Calculated properties

When unstrained YB2 (P6/mmm) is measured, the resistivity is 39 μΩ cm (298 K). According to PBEsol, AlB2-type yttrium diboride (+2% [112̄0] uniaxial strain, lateral dimensions fixed) has an intrinsic resistivity at 300 K of 13.8 μΩ-cm.

At the LDA level, the yttrium aluminum nitride YAlN₂ (#156) shows a calculated bandgap energy of 1.88 eV.

According to PBEsol, KLaS₂ (potassium lanthanum sulfide) (#166) has a conduction-band effective mass of 0.66 m0.

At the PET-MAD-S 1.6 (machine-learned potential) level, B2 CaCd shows a Hill-averaged shear modulus GH of 20.08 GPa, a Young's modulus (Voigt–Reuss–Hill average) of 50.53 GPa, a second-order elastic constant C11 of 49.03 GPa, a second-order elastic constant C12 of 27.79 GPa, a second-order elastic constant C44 of 30.71 GPa and a VRH Poisson's ratio of 0.259.

In the lab, AgBr (phase not stated) shows a smallest direct gap of 4.44 eV (4.2 K, exciton peak plus binding energy, optical absorption). At the GFN1-xTB (tight binding) level, rock-salt silver(I) bromide (#225) shows a calculated smallest direct gap of 3.076 eV.

At the PBE level, hcp rhenium (#194) (at 6 GPa) shows an average DOS within approximately ±0.2 eV of the Fermi level of 0.856 states/eV per atom and an average Fermi velocity of 5.470 10⁵ m/s.

According to PBEsol, the lanthanum indium germanide LaInGe (#194) (remark: without LO-TO splitting) has a top zone-centre optical mode of 217 cm^-1.

At the PET-OMat-S (machine-learned potential) level, inverse perovskite lithium barium fluoride (at 2 GPa) shows a mean atomic volume of 12.9 A^3/atom.